Computed values

HSE06 hybrid DFT run on InGaO3 II, (11-20)-plane biaxial strain: -0.8% finished: theoretical energy band gap = 3.29 eV; vs experiment: unstrained InGaO3 (β-Ga2O3 type, C2/m): band gap 3.3 eV (approximate)
GW (G0W0 from r2SCAN) run on rhombohedral aluminum monoxycarbide in R-3m, (10-10)-plane biaxial strain: +2.25% finished: theoretical energy band gap = 1.84 eV
DFT (PBEsol) run on B2Al4AsSb5 in P3m1, +2.25% shear strain between [0001] and [1-100] finished: theoretical energy band gap = 0.00 eV
r2SCAN-L run on trigonal Cs2LiGaCl6 in P-3m1 finished: theoretical energy band gap = 3.71 eV